Simulation summary

TiPt, (100) slab, thickness ≈ 9 Å, Ni substituted for the outermost Pt
functional: DFT-PBE
calculated bandgap: 0.00 eV

monoclinic HfO2 (P21/c)
functional: DFT-PBE
Hf–neighbour distance averaged over the 7 closest atoms: 2.153 Å

SnSiO4 (Cmmm)
functional: rigid-ion Morse (force field)
average volume per atom: 10.1 Å^3/atom

3R delafossite CuYO$_{2}$, point defect Cd$_{\mathrm{Cu}}$, doped with 14.3% cadmium
functional: DFT-r2SCAN
net spin magnetisation per cell: 0.997 μB
maximum local spin moment: 0.199 μB

PtPd$_{2}$ (No. 139)
functional: DFT-PBE
a-axis lattice constant: 2.788 Å
lattice parameter c: 11.87 Å
crystallographic density D$_{x}$: 14.68 g/cc
mean NN distance: 2.788 Å
closest atom–atom distance: 2.788 Å

Li$_{2}$AgCl$_{3}$ (010) surface (No. 71), 7.9 Å thick layer
functional: DFT-PBE
remark: doubtful: it includes the strain energy of another functional's geometry
surface energy γ: 0.16 J/m2

ZrSSe (No. 12), point defect N$_{\mathrm{S}}$, doped with 8.33% nitrogen
functional: PBE+D3(BJ)
calculated maximum gap around the Fermi energy: 0.520 eV
calculated occupied-unoccupied gap: 0.000 eV
lab value: ZrSSe (P-3m1): band gap 1.46 eV (single crystal, n-type, approximate)

AgTlSe (010) surface (No. 62), 4.7 Å thick layer
functional: DFT-PBE
CBM depth below vacuum: 2.92 eV

In$_{2}$ScGaZn$_{2}$O$_{8}$ (No. 6)
functional: DFT-PBEsol
remark: doubtful
hole effective mass (harmonic mean over directions): 2.004 m0

SrCaSi (010) surface (No. 62), 4.9 Å thick layer
functional: DFT-PBEsol
surface energy γ: 0.61 J/m2

CoCu (P-6m2), (11-20) surface, 4.9 Å film
functional: DFT-PBEsol
mean NN distance: 2.350 Å
film thickness (nucleus to nucleus): 3.632 Å
closest atom–atom distance: 2.301 Å

Pt2Se3Te, neutral Te-on-Pt antisite (next to 6 Se) in a sheet, 24-atom cell
functional: DFT-PBEsol
remark: doubtful
WF: 5.08 eV

cerium nickel borocarbide (No. 139)
functional: rev-vdW-DF2
average DOS within approximately ±0.2 eV of the Fermi level: 0.997 states/eV per atom

InScO$_{3}$ (No. 194), neutral point defect In$_{\mathrm{Sc}}$, supercell size: 30 atoms, reference: pure elements
functional: MACE-MPA-0 (machine-learned potential)
E$_{f}$: 5.04 eV

Mo2SSe3 (P3m1), neutral Se vacancy (site 1 of 3), 24-atom cell, from the pure elements
functional: DFT-PBEsol
remark: doubtful: it includes the strain energy of another functional's geometry
E$_{f}$: 2.97 eV

Co$_{2}$CuAg (No. 25)
functional: EAM (force field)
average volume per atom: 13.0 Å^3/atom